Simulation summary

a-InGaZnO4 at a low density of 5.53 g/cm³, Zn atom (bonded to 4 O; 3.52 Å from the defect) at interstitial H (charge +1; as a hydroxyl; nearest metals In at 2.6 Å, Ga at 2.6 Å, In at 3.0 Å, Ga at 3.0 Å and Zn at 3.5 Å) / LAK on r²SCAN geometries (remark: such values missed their lab check; a learned potential made the glass; includes a lasting rearrangement of the glass) / ⁶⁷Zn quadrupole coupling constant (C_Q) -21.1 MHz